Simulation summary

CaCd2Mg2O6Zn (Cm)
functional: DFT (LDA)
remark: doubtful: it includes the strain energy of another functional's geometry
E_form: -2.03 eV/atom

ScInN2 (P3m1), neutral N vacancy (next to 3 In and 1 Sc), under -2% of biaxial strain in the (0001) plane, 36-atom cell, from the pure elements
functional: MACE-MPA-0 (machine-learned potential)
E_f: 1.03 eV